{"formula": "lithium hexafluoromanganate(IV)", "sg": "#136", "xc": "PBE+U", "largest spin moment on one atom [μB]": 2.562}
{"formula": "Na2Mn2AsSb", "sg": "#99", "case": "-2.25% biaxial strain in the (001) plane", "xc": "LAK", "largest spin moment on one atom [μB]": 3.901}
{"formula": "cubic perovskite potassium manganese fluoride", "sg": "#221", "xc": "DFT-LDA", "remark": "not the ground state", "largest spin moment on one atom [μB]": 4.140, "experimental value": "ordered moment = 5.1 μB (perovskite, for Mn, neutron diffraction)"}
{"formula": "K2V9O19", "sg": "#12", "xc": "r2SCAN meta-GGA", "largest spin moment on one atom [μB]": 1.430}
{"formula": "Mg3FeSi2O8", "sg": "#26", "case": "+1.5% uniaxial strain along [010]", "xc": "r2SCAN meta-GGA", "largest spin moment on one atom [μB]": 3.658, "energy relative to the unstrained cell [meV/atom]": 1.859, "uniaxial stress, positive in tension [GPa]": 4.055}
{"formula": "Gd3FeTl10", "sg": "#47", "xc": "PBE+U", "largest spin moment on one atom [μB]": 7.090}
{"formula": "CFTS", "sg": "#42", "case": "-1.5% biaxial strain in the (001) plane", "xc": "GGA-PBE", "largest spin moment on one atom [μB]": 3.076, "energy relative to the unstrained cell [meV/atom]": 2.561, "mean in-plane stress, positive in tension [GPa]": -1.290}
{"formula": "NaMnW2O8", "sg": "#13", "xc": "r2SCAN meta-GGA", "largest spin moment on one atom [μB]": 3.730}
{"formula": "Tl3CrO3", "sg": "I-43m", "xc": "r2SCAN meta-GGA", "largest spin moment on one atom [μB]": 2.720}
{"formula": "calcium manganite", "sg": "#194", "xc": "DFT-LDA", "remark": "not the ground state", "largest spin moment on one atom [μB]": 2.514, "experimental value": "CaMnO3 (perovskite, Pnma): ordered moment = 2.7 μB (for Mn, 97% of Mn as Mn4+)"}
{"formula": "manganese disulfide", "sg": "#58", "xc": "HSEsol", "largest spin moment on one atom [μB]": 1.384, "experimental value": "MnS2 (pyrite, Pa-3): ordered moment = 5 μB (for Mn)"}
{"formula": "LiMnSb2", "sg": "#129", "case": "on the lattice of MgMnSb2", "xc": "AM05", "largest spin moment on one atom [μB]": 3.414}
{"formula": "CrMnP2S6", "sg": "#5", "xc": "HSE06 hybrid DFT", "largest spin moment on one atom [μB]": 4.371}
{"formula": "Mn2SnO5", "sg": "#63", "xc": "r2SCAN meta-GGA", "largest spin moment on one atom [μB]": 3.710}
{"formula": "SrTi2ZrO6", "sg": "#123", "case": "at 8 GPa", "xc": "r2SCAN meta-GGA", "remark": "doubtful", "largest spin moment on one atom [μB]": 0.000}
{"formula": "CeAg2Si2", "sg": "#139", "xc": "GGA-PBEsol", "largest spin moment on one atom [μB]": 0.560, "experimental value": "ordered moment = 0.93 μB (for Ce)"}